DFT results

| Compound | Symmetry | Case | Method | Remark | Result |
|---|---|---|---|---|---|
| AsIn6P3Sb2 | Pm, monoclinic | - | CAM-B3LYP | - | calculated largest energy gap near the Fermi level 2.628 eV; calculated HOMO-LUMO gap 2.628 eV |
| CuAl2O4 (copper aluminate) | I4_1/amd, tetragonal | point defect Si_Al, 1 out of 8 | SOGGA11 | doubtful: it includes the strain energy of another functional's geometry | energy of substitution -0.16 eV |
| Sr4Li4CuAg3O8 | Pm | - | DD-r2SCANH | - | calculated energy gap 3.74 eV |
| RhRuZr4(101) surface | P4/mmm, tetragonal | film 6.2 angstroms in thickness | r2SCAN | - | E_surf 1.95 J/m² |
| Ag2CaGe2(100) surface | I4/mmm, tetragonal | film 6.4 angstroms in thickness | PBEsol | doubtful | electronic density of states near the Fermi level (within about 0.2 eV) 0.392 states/eV per atom |
| GaPtS | P2_1, monoclinic | - | PBEsol | - | Debye temperature from elastic constants 333.8 K |
| Al4As6GaIn | Cm, monoclinic | - | GAM | - | conduction-band effective mass 0.06 mₑ |
| L12 AuCu3 | - | point defect Si_Cu, 1 out of 24 | PBEsol | - | electronic density of states near the Fermi level (within about 0.4 eV) 0.297 states/eV per atom |
| BaSnNb2O8 | C2/m | (110) surface, 10.0 Å film | PBEsol | - | electron affinity (EA) 2.93 eV |
| Ru2Y3Zn(101) surface | P4/mmm, tetragonal | film 12.9 angstroms in thickness | WC | doubtful: it includes the strain energy of another functional's geometry | E_surf 1.88 J/m² |
| AcAlS3 | C2/m | As substituting for S (next to 2 Al), 1 in 18 | HISS | doubtful | calculated largest energy gap near the Fermi level 1.647 eV |
| Br4FeTl(001) surface | Pnna, orthorhombic | film 15.2 angstroms in thickness | LDA | not the ground state | highest spin magnetic moment among all atomic sites 3.561 Bohr magnetons |
| Hf5RuZn4 | P4/mmm, tetragonal | point defect Zr_Hf (site 1 of 3), 1 out of 20 | HSE06 | doubtful: it includes the strain energy of another functional's geometry | energy of substitution -0.21 eV |
| AlCo3Sc2(10-10) surface | P6_3/mmc, hexagonal | film 13.0 angstroms in thickness | MACE-MPA-0 (machine-learned potential) | - | E_surf 1.90 J/m² |
| BFe6Ta2 | Fm-3m, cubic | neutral point defect V_B, supercell of 36 atoms | HSEsol | doubtful | net μ_spin per cell 35.86 Bohr magnetons |
| Sc2In2Ga3N7 | Cm | - | PBEsol | - | mean atomic volume 10.9 Å3/atom |
| BaCo2Ga5(100) surface | Immm, orthorhombic | film 4.0 angstroms in thickness | r2SCAN | - | average nearest-neighbor distance 2.444 angstrom; slab thickness d between the centres of the outermost atoms 3.308 angstrom; closest atom–atom distance 2.312 angstrom |
| Au3Zr(100) surface | Pmmn, orthorhombic | film 9.6 angstroms in thickness | r2SCAN+SOC | - | E_vac − EF 4.67 eV |
| Mo5TiV6(010) surface | Cmmm, orthorhombic | film 12.9 angstroms in thickness | vdW-DF3-opt2 | - | E_vac − EF 4.89 eV |
| ordered MnSi0.5Ge1.5 | Amm2, orthorhombic | - | r2SCAN | not the ground state; doubtful: the cell isn't fully relaxed | net magnetic moment μ 0.49 μB per atom |
| CdP4Si2Zn | I-4, tetragonal | - | HSE06 | - | calculated largest energy gap near the Fermi level 2.124 eV; calculated HOMO-LUMO gap 2.124 eV |
| CoO6Sr2Ta | Fm-3m, cubic | point defect Ir_Co, 1 out of 4 | HSE06 | doubtful: a hybrid seldom loses a moment, so this one has probably kept a false state from its start | calculated largest energy gap near the Fermi level 1.703 eV; calculated HOMO-LUMO gap 1.180 eV; net μ_spin per cell 0.000 Bohr magnetons; highest spin magnetic moment among all atomic sites 0.001 Bohr magnetons |
| CuGaHf4(101) surface | P4/mcc, tetragonal | film 6.1 angstroms in thickness | r2SCAN | - | average nearest-neighbor distance 2.699 angstrom; slab thickness d between the centres of the outermost atoms 4.491 angstrom; closest atom–atom distance 2.574 angstrom |
| AuBiSr(11-20) surface | P-6m2, hexagonal | film 11.9 angstroms in thickness | r2SCAN | - | E_vac − EF 3.39 eV |
| NiPtZn3(001) surface | C2/c, monoclinic | film 8.6 angstroms in thickness | vdW-DF3-opt2 | - | electronic density of states near the Fermi level (within about 0.2 eV) 0.394 states/eV per atom |
| Cu3InO2(110) surface | Cmce, orthorhombic | film 6.9 angstroms in thickness | vdW-DF-cx | - | electron affinity (EA) 4.16 eV |
| Li2O3Ta | C2/m, monoclinic | - | SevenNet-0 (machine-learned potential) | - | GH 44.46 GPa; Hill Young's modulus EH 115.3 GPa; Hill-averaged Poisson ratio 0.297; polycrystalline longitudinal sound velocity 4.741 km/s; aggregate shear-wave velocity VS 2.548 km/s; Debye temperature from elastic constants 395.6 K |
| Au2BiCu2Sn3 | P3m1, trigonal | neutral point defect C_i, supercell of 32 atoms | HSE06 | - | electronic density of states near the Fermi level (within about 0.4 eV) 0.335 states/eV per atom |
| RuTa3 | Pm-3n, cubic | point defect Fe_Ru, 1 out of 8 | MACE-MPA-0 (machine-learned potential) | - | energy of substitution 0.83 eV |
| GeO4Ti | Pmmm, orthorhombic | point defect F_O (next to 1 Ge and 2 Ti), 1 out of 24 | PBEsol | doubtful: the moment doesn't fit the electron count, so bands are partly filled on this k-mesh | net μ_spin per cell 0.827 Bohr magnetons; highest spin magnetic moment among all atomic sites 0.239 Bohr magnetons |
| C4NbTi4 | I4/m, tetragonal | point defect N_C, 1 out of 16 | r2SCAN | - | length of lattice vector a 6.924 angstrom; c 4.294 angstrom; average bond length at the dopant site (6 nearest neighbors) 2.152 angstrom; lattice volume change on a per-atom basis -0.471 % |
| CoY2Zn | Fm-3m, cubic | neutral point defect V_Y, 32-atom cell, chemical potentials of the pure elements | r2SCAN | doubtful: the cells may be in different spin or electronic states, so their differences needn't come from the stated change | E_form 2.91 eV |